DFT results

the reaction MoCl4* + SiI3* → MoCl3* + SiClI3* on Si-terminated Mo3Si(110)
functional: rev-vdW-DF2
remark: this method missed its lab check
activation barrier from the separately adsorbed reactants: 1.14 eV

O-vacancy defect near the interface of an amorphous HfO2 film on amorphous InGaZn4O7, 6.6 Å into the amorphous InGaZn4O7 from interface 2, total charge 0, reaction: the O vacancy + H2 → 2 H on its cations
functional: HSE06 + transition-state theory with a kT/h prefactor
remark: one path at one site in one model; not checked against measurements
log10 of the zero-point-corrected forward rate per second (at 125 °C): 3.8
log10 of the zero-point-corrected forward rate per second (at 400 °C): 7.8
log10 of the zero-point-corrected reverse rate per second (at 125 °C): -3.6
log10 of the zero-point-corrected reverse rate per second (at 400 °C): 3.4

amorphous SiO2 with 4.1 OH per nm², reaction AlMe2(OiPr) → AlC4H10O* + CH3* (AlMe2(OiPr) = isopropoxodimethylaluminium), 1.45 nm² cell, gas at 10 Pa
functional: transition-state theory on r2SCAN+rVV10
remark: this method missed its lab check on sticking probabilities; one patch of a glass that a learned potential made; the adsorbed and transition states count from slightly different forms of the surface; the slab has a lower form; with estimated vibrations
log10 of the prefactor of the reaction from the adsorbed state in s⁻¹ (250 °C): 13.1
log10 of the rate constant of the reaction from the adsorbed state in s⁻¹ (250 °C): -22.3

Mo(NH2)F3 adsorbed on the Mo/N-terminated (001) surface of β-Mo2N
functional: rev-vdW-DF2
shortest bond from adsorbate Mo to surface Mo: 2.75 Å
shortest bond from adsorbate F to surface Mo: 2.12 Å
shortest bond from adsorbate N to surface Mo: 2.16 Å
Mo-F bond length within the adsorbate: 2.04 Å
Mo-N bond length within the adsorbate: 2.06 Å
N-H bond length within the adsorbate: 1.03 Å

aqueous cleavage of the Ti-N bond of Ti(NH2)3-NHTi(NH2)3 (a cluster model of a nitrogen-rich nitride of Ti) by water, 3 further explicit waters, in pure water, hydrolysis
functional: ωB97M-V/SMD//B3LYP-D4
remark: this method missed its lab check; the metal has fewer neighbors than in many solids, so may react far more easily than its film; the metal may hold too few waters; ωB97M-V's barriers on metals are below measured ones; forms with a further bridge, which can be much lower, were left out
gas-phase electronic part of the Gibbs energy barrier at 25 °C: 28.9 kJ/mol
continuum solvation part of the Gibbs energy barrier at 25 °C: 4.2 kJ/mol
zero-point part of the Gibbs energy barrier at 25 °C: -3.1 kJ/mol
thermal enthalpy part of the Gibbs energy barrier at 25 °C: -0.8 kJ/mol
entropic (-TΔS) part of the Gibbs energy barrier at 25 °C: 3.6 kJ/mol

B_ad on Rh(111)
functional: r2SCAN+rVV10//rev-vdW-DF2
remark: the same calculation in rev-vdW-DF2 missed its lab check; the slab's lower magnetic state isn't used
formation energy (against BH3(g) and H2(g)): -1.44 eV

ferroelectric orthorhombic HfO2, Mg-C pair (Mg_{Hf}–C_{O}), in its lowest form at each charge
functional: hybrid DFT (HSE06)
remark: an unsure charge correction; its two charges lie on unlike sites or axes; not checked against measurements
pressure coefficient of the transition level's height above the valence band (+4/+2): -8 meV/GPa
pressure coefficient of the transition level's depth below the conduction band (+4/+2): 17 meV/GPa

bare rutile TiO2(110), ordered monolayer of the thiol C18H38S (R-SH → RS* + H*, R = octadecyl, H* on a surface anion)
functional: optB88-vdW on rev-vdW-DF2 geometries
remark: this kind of calculation missed its lab check; sensitive to the slab's thickness; at one density or more, not every molecule is bonded to the surface; at one density or more, protons moved, so the layer isn't quite the equation's product
packing density with the lowest energy per molecule (out of 2.61, 3.49 and 5.23): 3.49 molecules/nm²

Ta2N (space group No. 162), F_{i} diffusion, in the fastest direction, within the (001) plane
functional: r2SCAN + harmonic transition-state theory
remark: not checked against measurements; most of the impurity would be trapped at vacancies, so a measured diffusivity would be lower; reaching this path from the most stable site may cost more
log10 of the diffusivity in m²/s (100 °C): -19.1
log10 of the diffusivity in m²/s (400 °C): -13.5
log10 of the diffusivity in m²/s (800 °C): -10.8
activation energy of diffusion (Arrhenius slope at 400 °C): 0.94 eV
log10 of the diffusion prefactor D0 in m²/s (400 °C): -6.4

amorphous Ga2O3, O atom (bonded to 3 Ga; 3.40 Å from the defect) at an O vacancy holding one H (charge +1; as H on metal; the missing O was bonded to 3 Ga; nearest metals Ga at 1.9 Å, Ga at 2.2 Å, Ga at 2.3 Å, Ga at 3.3 Å and Ga at 3.7 Å)
functional: LAK on r2SCAN geometries
remark: such values missed their lab check; a learned potential made the glass
quadrupole coupling C_Q of ¹⁷O: 4.61 MHz

F-43m phase of SiGe with Tl-for-Si substitution at 6.25% of the Si positions (doping level 1.5×10²¹ cm⁻³), ordered alloy, periodic array of neutral dopants, at the undoped r2SCAN lattice, no spin-orbit coupling
functional: HSE06 on r2SCAN geometries
remark: this method missed its lab check
optical effective mass (undoped host with as many holes in rigid bands): 0.349 m_e
unscreened plasma energy (undoped host with as many holes in rigid bands): 2.41 eV

MgAl2O4 spinel (space group No. 227), interstitial Cu atom, with the pure elements as reservoirs
functional: r2SCAN with HSE06 band edges
remark: a lower state may be missing; not checked against measurements
formation energy with Fermi level in mid gap: 4.72 eV
most stable charge with Fermi level in mid gap: 1 e

reactant complex (RC) for the abstraction Ga(C2H5)3(g) + H(g) → Ga(C2H4)(C2H5)2(g) + H2(g), doublet
functional: PW6B95-D3(BJ)//ωB97X-D3(BJ)
remark: not checked against measurements
enthalpy at 298 K relative to the separated reactants: -79.5 kJ/mol

gas-phase dissociative ionization e⁻ + GaBr3(PMe3) → GaBr3 + PMe3⁺ + 2 e⁻
functional: r2SCAN-D4//ωB97X-D3(BJ)
remark: not checked against measurements
thermochemical threshold energy at 0 K: 9.10 eV

Ta2C (space group No. 164), Ni diffusing by the vacancy mechanism, on Ta's site, paired with a vacancy of Ta, rich limits set by the pure elements or spontaneous vacancies, ignoring other compounds
functional: PBEsol on r2SCAN geometries
remark: the same calculation in r2SCAN missed its lab check; diffusion in real samples may be far faster
activation energy of diffusion with equilibrium vacancies (Ta-rich): 8.12 eV
activation energy of diffusion with equilibrium vacancies (C-rich): 7.12 eV

unimolecular decomposition SnH3Br⁻ → Br⁻ + SnH3 in vacuum
functional: ωB97M-V//ωB97X-D3(BJ)
remark: not checked against measurements
dissociation energy at 0 K: 0.81 eV

pristine Mo(110), ordered monolayer of the thiol C6H6S (R-SH → RS* + ½ H2, R = phenyl), 4.09 molecules per nm², 2 per cell
functional: r2SCAN+rVV10 on rev-vdW-DF2 geometries
remark: not checked against measurements
reaction energy per molecule (from the uncoated surface and the gas, negative if favourable): -2.94 eV
work function of the uncoated surface: 4.77 eV

Si3H8 adsorbed on silicon-terminated C54-TiSi2(111) after deposition of 8.8 at./nm² of silicon, 1.36 nm² cell
functional: r2SCAN+rVV10//rev-vdW-DF2
remark: the same calculation in rev-vdW-DF2 missed its lab check on clean surfaces; an adsorbed state may be short-lived; it may split as it lands; it binds differently on the clean surface
change in adsorption energy from the clean surface (positive if weaker): 0.35 eV

5-layer stack of MoS2 in AbA BaB CbC BaB AbA stacking, sites lettered from the bottom, anions in capitals
functional: HSE06 on r2SCAN+rVV10 geometries
remark: not checked against measurements
calculated band gap: 1.50 eV

Sn at an Ta site in a-Ru50Ta50, mean over sites
functional: PBEsol on r2SCAN geometries
remark: the same calculation in r2SCAN missed its lab check; a learned potential made the glass; only 2 sites gave a value; sites were chosen for an easy hop of the host's atom
activation energy of the vacancy hop relative to Ta's own (barrier difference less binding): -0.77 eV

freestanding Hf0.5Zr0.5O2 membrane with (001) faces and 6 cation layers, derived from the polar oIII polymorph (Pca2_1), polar axis c, Hf and Zr in alternate planes, with 1 HCl taken up on each face per 26 Å² cell, faces named by its polarization as cut
functional: r2SCAN+rVV10
remark: not checked against measurements; the film left that phase as it relaxed, and what it became depends on the search; rough, as the bare film leaves this phase
energy change from the bare film (per HCl taken up, negative if favorable): -1.708 eV

gaseous Ru(OH)2, name: dihydroxoruthenium
functional: ωB97M-V//ωB97X-D3(BJ)
remark: a ground state's spin is unsure
change in the cation's energy on relaxing from the neutral's geometry: -0.56 eV

gas-phase reaction ZnCl2(NCMe) → ZnCl2 + MeCN, NCMe: acetonitrile
functional: r2SCAN-D4//PBE0-D3(BJ)
remark: not checked against measurements
bond dissociation enthalpy at 298 K: 60.7 kJ/mol

wurtzite Al0.67Sc0.33N(0001) thin-film capacitor with its top and bottom Pt(111) electrodes shorted together, 8 cation planes thick, ordered alloy with zigzag chains of the rarer cation, fcc Pt strained to fit the film, abrupt single-domain model, with 2/3 N added for each outermost cation at its top interface, at the top electrode
functional: r2SCAN+rVV10
remark: this method missed its lab check; an electrode reconstructed; includes any change in the interface's bonding
change in the electron barrier on polarization switching (pointing away from the electrode minus toward it): 0.11 eV
change in the electron barrier on polarization switching (pointing away from the electrode minus toward it, scaled to a thick film): 0.11 eV
effective screening length: 0.004 Å